Crystal, Symmetry, Case, Method, Remark, Result
marcasite FeTe2, Pnnm, "(001) surface, 3.9 Å film", DFT (PBE), doubtful, density of states within about 0.2 eV of the Fermi level 0.965 states/eV per atom
Al2CuAg, P4mm, -, MACE-MPA-0 (machine-learned potential), -, volume 15.3 Å³ per atom
Ag2ReCl6, R-3, -, LAK, -, largest spin moment on one atom 2.605 μB
orthorhombic WP, -, -, PET-OMat-S (machine-learned potential), -, energy of formation -0.36 eV per atom
In2NAs(11-20), P3m1, 3.9 Å thick, PBE+D3(BJ), -, electron affinity 3.69 eV
Ge8S4TeSe3, Cm, -, DFT-LDA, -, hole mass (harmonic mean over directions) 0.308 m_e
TiPtMgO4, Imma, -, DFT (PBEsol), -, volume 11.9 Å³ per atom
NbTaCN(100), Pmm2, 7.8 Å thick, r2SCAN meta-GGA, -, work function 3.73 eV
AlNi(001), Pmmn, 20.4 Å thick, EAM (force field), -, surface energy 1.70 J/m²
In4Ga4As4Bi3Sb, R3m, -, DFT (PBEsol), -, energy of mixing from InGaAsBi and InGaAsSb in the R3m structure 1.297 meV/atom; highest zone-centre vibration of the computed cell 237.0 cm⁻¹
ordered Ge0.5Si0.5O2(010), Cmmm, 15.3 Å thick, HSE03, -, calculated smallest direct gap 3.888 eV
Pd4S(100), P-421c, 7.7 Å thick, DFT (PBEsol), -, work function 4.93 eV
MnS2, P-1, "two-dimensional structure, 1-layer", DFT-LDA, -, hole mass (harmonic mean over directions) 1.777 m_e
WSiO4, I-4m2, "Sb_W center, 1-in-4 replacement", DFT (PBE), -, lattice constant a 6.206 Å; lattice constant c 6.340 Å; mean distance from the doped site to its 4 nearest neighbours 2.133 Å; change in volume per atom 15.72 %
ReSTe(001), F-43m, 15.0 Å thick, DFT (PBEsol), -, work function 4.76 eV
Ag2Se(010), Cmcm, 11.6 Å thick, DFT (PBE), doubtful: it includes the strain energy of another functional's geometry, surface energy 0.11 J/m²
AlCrMo, I4mm, -, SevenNet-l3i5 (machine-learned potential), -, volume 14.0 Å³ per atom
Rb2AgSbI6, P4/mmm, -, PET-MAD-S 1.6 (machine-learned potential), -, bulk modulus 18 GPa
GeSiCSn, P3m1, "neutral Sn_Si center, periodic cell with 36 atoms", DFT (PBEsol), -, largest shift of a host atom 0.203 Å
Mo3WS3Se5, P3m1, -, r2SCAN+D3(BJ), -, lattice constant a 3.250 Å; lattice constant c 25.54 Å
ordered Hf0.25Zr0.75O2, P1, -, TPSS, -, hole mass (harmonic mean over directions) 1.892 m_e
Zn2Mg2S3Se(11-20), P3m1, 9.9 Å thick, SevenNet-l3i5 (machine-learned potential), -, surface energy 0.47 J/m²
CoIrGeSi, P21, -, PET-OMat-S (machine-learned potential), -, bulk modulus 137 GPa
B2 RuAl, -, "Nb_Al center, Nb doping level: 25%", r2SCAN meta-GGA, -, density of states within about 0.4 eV of the Fermi level 0.504 states/eV per atom